Calculated properties

## monoclinic FeTa₂O₆ (space group C2/m, no. 12), (010)-oriented surface, 7.5 Å film
DFT-r2SCAN results
surface energy σ: 1.01 J m-2

## trigonal Hf₄Cr₂CN₅ (space group P3̄m1, no. 164), neutral hafnium-on-chromium antisite, 48-atom cell
DFT-PBEsol results
average DOS within approximately ±0.4 eV of the Fermi level: 0.290 states/eV per atom
electron spin polarization in an energy window around EF: -9.29 %
M_tot per cell: 14.05 μB
largest atomic spin magnetic moment: 2.008 μB

## LuVO3 (space group Pnma), (001) surface, 5.1 Å film
DFT-HSE06 results
net spin moment: 0.40 μ_B/atom

## tetragonal BaCuAlSi₂ (space group I4̄m2, no. 119), (100)-oriented surface, 6.5 Å film
DFT (LDA) results
computed Eg: 0.00 eV

## hexagonal Hf₆ZnGa₂ (space group P6̄2m, no. 189), neutral zinc-on-gallium antisite, 27-atom cell
DFT-PBEsol results
average DOS within approximately ±0.4 eV of the Fermi level: 0.951 states/eV per atom

## V4InC2Sb (space group P-6m2), Zr substituting for V (site 2 of 2), 1 in 16
DFT-r2SCAN results
lattice parameter a: 3.142 angstrom
length of lattice vector c: 12.90 angstrom
mean distance between the dopant and its 3 nearest neighbours: 2.229 angstrom
relative change in volume per atom: 2.332 %

## HfZrSSe3 (space group Cm), sheet, 2 layers
DFT (LDA) results
IP: 5.89 eV

## cubic La₂AuGe (space group Fm3̄m, no. 225), (110)-oriented surface, 10.5 Å film
DFT-r2SCAN results
average DOS within approximately ±0.2 eV of the Fermi level: 0.849 states/eV per atom

## monoclinic Rb₂TeN₂ (space group C2/c, no. 15), silicon dopant on a nitrogen site, 1 in 12
DFT-HSE06 results
remark: doubtful
computed largest gap near EF: 1.299 eV

## cubic PdSe₂ (space group Pa3̄, no. 205), arsenic dopant on a palladium site, 1 in 8
r2SCAN+SOC results
average DOS within approximately ±0.4 eV of the Fermi level: 0.530 states/eV per atom

## orthorhombic LaPdSn₂ (space group Cmcm, no. 63), (001)-oriented surface, 6.9 Å film
DFT-PBEsol results
surface energy σ: 0.97 J m-2

## monoclinic ScNbO₄ (space group C2/c, no. 15), (010)-oriented surface, 15.7 Å film
DFT-HSE06 results
remark: doubtful: the cells may differ in a second way, such as a distortion that only some of them made, so their differences needn't come from the stated change
surface energy σ: 1.07 J m-2

## Hf2ZnC (space group Cmcm), (001) surface, 6.7 Å film
PET-MAD-S 1.6 (machine-learned potential) results
surface energy σ: 1.90 J m-2

## monoclinic La₂SeSTe₄ (space group Pm, no. 6)
rev-vdW-DF2 results
cell volume per atom: 29.1 Å3/atom

## trigonal Be₂HgZnTe₄ (space group P3m1, no. 156), (112̄0)-oriented surface, 4.2 Å film
HISS results
remark: doubtful: it includes the strain energy of another functional's geometry
surface energy σ: 0.15 J m-2

## tetragonal LaSc₂Ga₂ (space group I4/mmm, no. 139), (100)-oriented surface, 6.6 Å film
DFT-PBEsol results
E_vac − EF: 3.22 eV

## cubic YScZnIn (space group F4̄3m, no. 216)
r2SCAN+SOC results
average DOS within approximately ±0.4 eV of the Fermi level: 0.641 states/eV per atom

## rhombohedral Ca₃Au₄ (space group R3̄, no. 148), gallium dopant on a gold site (site 1 of 3), 1 in 16
DFT-r2SCAN results
average DOS within approximately ±0.4 eV of the Fermi level: 0.431 states/eV per atom

## TiTa (space group Cmmm), (100) surface, 6.9 Å film
EAM (force field) results
surface energy σ: 1.66 J m-2

## trigonal Ga₇AlTe₄Se₄ (space group P3m1, no. 156), neutral selenium-on-gallium antisite (site 6 of 7), 48-atom cell, from the pure elements
MACE-MPA-0+D3(BJ) (machine-learned potential) results
E_form: 1.67 eV

## Nb3Au (space group Pm-3n), V substituting for Nb, 4.17% V
DFT-PBEsol results
average DOS within approximately ±0.4 eV of the Fermi level: 1.165 states/eV per atom
electron spin polarization in an energy window around EF: 0.78 %
M_tot per cell: 1.117 μB
largest atomic spin magnetic moment: 0.524 μB

## YScO4 (space group Cm), (010) surface, 5.3 Å film
DFT-HSE06 results
computed Eg: 3.61 eV

## monoclinic IrCo₃Ni₄ (space group C2/m, no. 12), neutral cobalt-on-iridium antisite, 32-atom cell, from the pure elements
optPBE-vdW results
remark: doubtful: it includes the strain energy of another functional's geometry
E_form: -0.60 eV

## Li2MnBr5 (space group Cm), Co substituting for Mn, 1 in 4
DFT-r2SCAN results
M_tot per cell: 2 μB
largest atomic spin magnetic moment: 3.866 μB

## A15 Cr₃Si, manganese dopant on a silicon site, 1 in 8
DFT-r2SCAN results
lattice parameter a: 4.487 angstrom
mean distance between the dopant and its 12 nearest neighbours: 2.522 angstrom
relative change in volume per atom: 0.489 %

## Co4PtNi8 (space group C2/m), (100) surface, 11.7 Å film
DFT-r2SCAN results
average DOS within approximately ±0.2 eV of the Fermi level: 0.927 states/eV per atom
electron spin polarization in an energy window around EF: -69.57 %
largest atomic spin magnetic moment: 2.151 μB

## tetragonal Ta₄FeZn (space group P4/mcc, no. 124)
optPBE-vdW results
average DOS within approximately ±0.4 eV of the Fermi level: 1.070 states/eV per atom

## Ti3ZnN (space group P63/mmc), (10-10) surface, 19.6 Å film
DFT-r2SCAN results
⟨dNN⟩: 2.202 angstrom
z_max − z_min of the slab's atomic positions: 18.02 angstrom
smallest interatomic separation: 2.031 angstrom

## monoclinic HfZrPtSe₆ (space group Cm, no. 8)
rVV10 results
computed Eg: 0.59 eV

## monoclinic Ag₅InF₈ (space group C2/m, no. 12), neutral silver self-interstitial, 28-atom cell
DFT-HSE06 results
computed HOMO-LUMO energy gap ΔEHL: 0.000 eV

## trigonal Co₃Ni₃Cu₄ (space group P3m1, no. 156)
DFT-HSE06 results
E_f: -0.01 eV/atom

## monoclinic TaMo₂C₂ (space group C2/m, no. 12)
MACE-MPA-0 (machine-learned potential) results
bulk elastic modulus: 288 GPa